DFT results

[DFT (PBEsol)] hexagonal YSi2: density ρ = 4.319 g/cm3, mean nearest-neighbor separation = 2.583 Å, a-axis length = 4.068 Å, c = 3.892 Å, average of the 3 shortest interatomic distances from the Si site = 2.349 Å; vs experiment: density 4.265 g/cm³ (hexagonal, X-ray), a = 3.85, c = 4.14 Å (AlB2 type)